Simulation summary

compound, symmetry, system, functional, remark, result
Pd6InSb, P4/mmm, -, rev-vdW-DF2, -, density of states within about 0.4 eV of the Fermi energy 0.450 states/eV per atom
Zr2S3, No. 148, "neutral zirconium monovacancy (V(Zr)) (site 1 of 3), Zr-rich limit, 40-atom supercell", vdW-DF3-opt1, doubtful: it includes the strain energy of another functional's geometry, formation energy 2.43 eV